Simulation summary

r2SCAN+rVV10 gives (cyclopentadienyl)tris(dimethylamido)hafnium adsorbed on a full inhibitor layer of acetylacetone (enol) (bound by Hacac + NH2* → C5H7O2* + NH3; 3.4 per nm²) on amorphous Si<sub>3</sub>N<sub>4</sub> film surface with NH<sub>2</sub> and NH site densities of 4.3 and 4.3 nm⁻², respectively (simulation cell cross-section 1.16 nm²) (remark: one patch of a glass that a learned potential made; the slab has a lower form) a shortest distance from the molecule's Hf to an inhibitor's O of 2.35 Å, a height of the precursor's Hf above the undisturbed layer's top heavy atom of 2.3 Å and a net Bader charge of the adsorbed molecule of -0.01 e. r2SCAN+rVV10 gives HfCl4 adsorbed on a full inhibitor layer of butanoic acid (bound by nPrCOOH + OH* → C4H7O2* + H2O; 3.4 per nm²) on amorphous SiO<sub>2</sub> surface with an OH density of 4.1 nm⁻² (simulation cell cross-section 1.45 nm²) (remark: one patch of a glass that a learned potential made; the slab has a lower form) a shortest distance from the molecule's Hf to an inhibitor's O of 2.19 Å, a height of the precursor's Hf above the undisturbed layer's top heavy atom of -1.6 Å and a net Bader charge of the adsorbed molecule of -0.08 e. r2SCAN+rVV10 predicts that tetrakis(dimethylamido)hafnium adsorbed on a full inhibitor layer of ethanol (bound by EtOH + OH* → C2H5O* + H2O; 4.7 per nm²), less one molecule per cell, on amorphous Ta<sub>2</sub>O<sub>5</sub> surface with an OH density of 4.7 nm⁻² (simulation cell cross-section 1.27 nm²) (remark: one patch of a glass that a learned potential made; the slab has a lower form) has a shortest distance from the molecule's Hf to an inhibitor's O of 2.20 Å, a shortest distance from the molecule's N to the surface's Ta of 2.18 Å, a height of the precursor's Hf above the undisturbed layer's top heavy atom of 0.6 Å and a net Bader charge of the adsorbed molecule of 0.15 e.